{"compound": "HgO", "space_group": "Pm-3m", "method": "r²SCAN", "magnetic moment per atom [μB per atom]": 0.00}
{"compound": "TlLa3O", "space_group": "No. 221", "method": "r²SCAN", "magnetic moment per atom [μB per atom]": 0.00}
{"compound": "beta-AuTi3", "space_group": "No. 223", "method": "r²SCAN", "magnetic moment per atom [μB per atom]": 0.00}
{"compound": "NiDy2Si2", "space_group": "No. 12", "method": "r²SCAN", "remark": "4f moments left out; the magnetic order is undecided", "magnetic moment per atom [μB per atom]": 0.12}
{"compound": "Sn2Ba3", "space_group": "No. 96", "method": "r²SCAN", "magnetic moment per atom [μB per atom]": 0.00}
{"compound": "Mn3WO6", "space_group": "R-3", "method": "r²SCAN", "magnetic moment per atom [μB per atom]": 0.00}
{"compound": "SrCoRuO5", "space_group": "No. 14", "method": "r2SCAN+U", "magnetic moment per atom [μB per atom]": 0.00}
{"compound": "NbCoLaCaO6", "space_group": "No. 7", "method": "HSE", "magnetic moment per atom [μB per atom]": 0.00}
{"compound": "InSiAs", "space_group": "No. 44", "method": "r2SCAN+rVV10", "magnetic moment per atom [μB per atom]": 0.00}
{"compound": "Ba3ZnO", "space_group": "Pm-3m", "method": "r²SCAN", "magnetic moment per atom [μB per atom]": 0.00}
{"compound": "β-Ga2Se3", "method": "r2SCAN+rVV10", "magnetic moment per atom [μB per atom]": 0.00}
{"compound": "PtY6S5", "space_group": "No. 12", "method": "r²SCAN", "magnetic moment per atom [μB per atom]": 0.00}
{"compound": "spinel MgLu2S4", "method": "r2SCAN0", "magnetic moment per atom [μB per atom]": 0.00}
{"compound": "SnCa6O8", "space_group": "No. 225", "method": "r²SCAN", "magnetic moment per atom [μB per atom]": 0.00}
{"compound": "ZnPt3Sr3", "space_group": "No. 63", "method": "r2SCAN+rVV10", "magnetic moment per atom [μB per atom]": 0.00}
{"compound": "Zr2BBr2", "space_group": "No. 166", "method": "r2SCAN+rVV10", "magnetic moment per atom [μB per atom]": 0.00}
{"compound": "Au4Ag2Sr", "space_group": "No. 139", "method": "r²SCAN", "magnetic moment per atom [μB per atom]": 0.00}
{"compound": "ZrIn2Se3", "space_group": "No. 11", "method": "r2SCAN+rVV10", "magnetic moment per atom [μB per atom]": 0.00}
{"compound": "perovskite TmLaO3", "method": "r²SCAN", "remark": "4f moments left out", "magnetic moment per atom [μB per atom]": 0.00}
{"compound": "Ti3Te2", "space_group": "I4/mmm", "method": "r2SCAN+rVV10", "magnetic moment per atom [μB per atom]": 0.00}
{"compound": "Nb5Sr5O17", "space_group": "No. 58", "method": "r²SCAN", "magnetic moment per atom [μB per atom]": 0.00}
{"compound": "ZnSr4", "space_group": "No. 63", "method": "r²SCAN", "magnetic moment per atom [μB per atom]": 0.00}
{"compound": "SrBiSe2F", "space_group": "P4/nmm", "method": "r2SCAN+rVV10", "magnetic moment per atom [μB per atom]": 0.00}
{"compound": "Cu2Sn", "space_group": "P63/mmc", "method": "vdW-DF3-opt2", "magnetic moment per atom [μB per atom]": 0.00}